DFT results

| Compound | Case | Theory | Remark | Result |
|---|---|---|---|---|
| a-SiO2 with 2.1 OSiMe3/nm² and 2.1 OH/nm² | etch step (*O)3Si(OSi(CH3)3) + H2O(g) → (*O)2Si(OH)(OSi(CH3)3) + *OH (H2O breaking the Si-O back bond), scission of the 1.65 Å bond at the Si with starting Si-O bonds of 1.59, 1.61, 1.65 and 1.65 Å, in-plane cell area 1.45 nm² | rev-vdW-DF2//r2SCAN+rVV10 | r2SCAN+rVV10 missed its lab check on barriers; one patch of a glass that a learned potential made; one site of one small amorphous model | activation energy from the adsorbed state 1.03 eV; E(TS) − E(separated reactants) 0.72 eV; energy barrier for the reverse reaction 1.76 eV |
| (2×1) Si0.5Ge0.5(100) with one hydrogen atom chemisorbed on each atom of the surface dimers | etch step (*Ge)(*Si)(*SiH)GeF + HF(g) → (*Si)(*SiH)GeF2 + *GeH (HF breaking the Ge-Ge back bond), initial d(Ge–F) = 1.77 Å, d(Ge–Si) = 2.40 and 2.47 Å, d(Ge–Ge) = 2.44 Å at the reacting Ge, cleaved bond 2.44 Å, cell area 1.22 nm² | r2SCAN+rVV10 | this method missed its lab check on barriers; one random arrangement of the alloy | activation energy from the adsorbed state 1.75 eV; E(TS) − E(separated reactants) 1.20 eV; energy barrier for the reverse reaction 1.10 eV |
| bare GaAs(110) | etch step (*As)2(*AsF)GaF → the surface without it + GaF(g) (GaF leaving; once the site has reacted with 1 F2), 1.35 nm² cell | rev-vdW-DF2//r2SCAN+rVV10 | not checked against measurements; a spin crossing wasn't calculated; a structure isn't fully relaxed; it's only for a move to another site; the saddle may be that of another motion | Ea 2.12 eV; backward activation energy Ea,b (adsorbed products as reference) 1.03 eV |
| H:3C-SiC(001) (2×1 reconstruction) | reaction SiHCl(g) + H* → SiH2Cl* (insertion in a surface bond) at a surface Si atom, A = 1.52 nm² per surface cell | ωB97M-V//r2SCAN+rVV10 | not checked against measurements | activation energy from the adsorbed state 0.27 eV; apparent activation energy (TS relative to the separated reactants) -0.33 eV; activation energy for the back reaction 1.64 eV |
| β-Si3N4(0001) with 6.0 NH2 and 6.0 NH per nm² | reaction N-H* + AlBr3 → N-AlBr2* + HBr (first ligand exchange), 1.50 nm² cell | r2SCAN+rVV10 | this method missed its lab check on barriers; a higher saddle may lie on the way; the saddle may be that of another motion | activation energy from the adsorbed state 1.47 eV; ΔE‡ relative to separated reactants -0.91 eV; Eb,rev from an intermediate state 0.37 eV; overall activation energy (maximum energy increase from any state to any later state, including desorption) 1.82 eV |
| clean Ge(001)-(2×1) surface | reaction H2O(g) → OH* + H* (dissociative adsorption; OH goes to the Ge atom and H to the Sn atom) at the two atoms of one dimer (bare Ge and bare Sn), A = 2.56 nm² per surface cell | r2SCAN+rVV10 | this method missed its lab check on barriers | activation energy from the adsorbed state 1.18 eV; apparent activation energy (TS relative to the separated reactants) 0.51 eV; activation energy for the back reaction 1.38 eV |
| W(110) with 0.9 F per nm² on its terrace | etch step *WO + *F → WOF(g) (the W is an adatom, and takes F from the terrace), 1.13 nm² cell | r2SCAN+rVV10 | not checked against measurements; a higher saddle may lie on the way; the saddle may be that of another motion | Ea 0.30 eV; transition-state energy relative to the adsorbed products 1.24 eV |
| hydrogen-passivated germanium (110) surface outside the reaction site | reaction I* + H* → HI(g) (recombinative desorption) at two bonded surface atoms (Ge-I and Ge-H), A = 1.36 nm² per surface cell | r2SCAN+rVV10 | this method missed its lab check on barriers | Ea 2.01 eV; energy barrier of the reverse surface reaction, from adsorbed products 0.01 eV; overall activation energy, largest rise from any state to a later one, with desorption included 2.40 eV |
| Si(111), with one Cl on each top Si atom | etch step (*Si)2SiCl2 + H(g) → (*Si)SiHCl2 + *Si• (H• breaking the Si-Si back bond; once the site has reacted with 1 Cl2), 1.15 nm² cell | rev-vdW-DF2//r2SCAN+rVV10 | r2SCAN+rVV10 missed its lab check on barriers; an adsorbed atom starts beneath the surface; includes the strain of a crowded layer; semilocal DFT tends to lower or remove radicals' barriers; the path was followed in a higher electronic state | activation energy from the adsorbed state 0.12 eV; energy of the transition state relative to the isolated reactants 0.05 eV; overall energy barrier (largest energy rise from any state to any later state) 0.12 eV |
| aminated monoclinic HfO2(001), with 3.8 bridging NH2 and 3.8 bridging OH per nm² | reaction N-H* + AlMe3 → N-AlMe2* + CH4 (first ligand exchange), in-plane supercell area of 1.06 nm² | HSE06-D3(BJ)//r2SCAN+rVV10 | r2SCAN+rVV10 missed its lab check on barriers | activation energy from the adsorbed state 1.13 eV; ΔE‡ relative to separated reactants -0.61 eV; reverse energy barrier from the product state before desorption 1.91 eV |
| (10-10) surface of fluorinated wurtzite-type ZnO, 11.9 F atoms/nm² | ligand transfer F* + ZrCl4 → Cl* + ZrFCl3, which hands Cl to a top Zn atom (originally bonded to 4 F and 1 O), surface area of 1.34 nm² per cell | HSE06-D3(BJ)//r2SCAN+rVV10 | r2SCAN+rVV10 missed its lab check on barriers; a higher saddle may lie on the way; other bonds change too; the surface is metastable, as it has a lower form | activation energy from the adsorbed state 0.35 eV |
| bare anatase TiO2(101) | reaction AlMe2(OiPr) → AlMe(OiPr)* + Me* (dissociative adsorption), in-plane supercell area of 1.16 nm² | r2SCAN+rVV10 | this method missed its lab check on barriers; a lower path may exist | activation energy from the adsorbed state 0.81 eV; ΔE‡ relative to separated reactants -1.90 eV; backward energy barrier 1.04 eV |
| hydroxylated (010) surface of β-Ga2O3 with terminal and bridging OH densities of 5.8 and 5.8 nm⁻², respectively | reaction O-SnI3* + H2O → O-SnI2(OH)* + HI (co-reactant's ligand exchange; following O-H* + SnI4 → O-SnI3* + HI; the grafted Sn is bonded to one O and two OH of the surface), A = 1.37 nm² per surface cell | HSE06-D3(BJ)//r2SCAN+rVV10 | r2SCAN+rVV10 missed its lab check on barriers; a higher saddle may lie on the way; the barrier may be largely the molecule's release from another site; the saddle covers only part of the step | activation energy from the adsorbed state 1.34 eV; apparent activation energy (TS relative to the separated reactants) 0.51 eV; overall activation energy, largest rise from any state to a later one, with desorption included 1.71 eV |
| InN(0001) surface with spectator H adatoms away from the reaction site | reaction B(C2H5)3(g) + NH2* → NH(B(C2H5)2)* + C2H6(g) (exchange with a surface group; the two bonds swap partners) at a surface In atom, 3/4 ML H, with an H-terminated In neighbour, 1.30 nm² supercell | HSE06-D3(BJ)//r2SCAN+rVV10 | not checked against measurements; the surface rearranged as it relaxed | activation energy from an intermediate 1.43 eV; apparent activation energy (TS relative to the separated reactants) -0.53 eV; energy barrier of the reverse surface reaction, from adsorbed products 0.89 eV |
| bare GaP(110) | etch step (*P)2(*PH)GaBr → the surface without it + GaBr(g) (GaBr leaving; once the site has reacted with 1 HBr), 1.25 nm² cell | HSE06-D3(BJ)//r2SCAN+rVV10 | not checked against measurements; a spin crossing wasn't calculated; a structure isn't fully relaxed; it's only for a move to another site; its electronic state is in doubt; the saddle may be that of another motion | Ea 3.37 eV; transition-state energy relative to the adsorbed products 1.25 eV |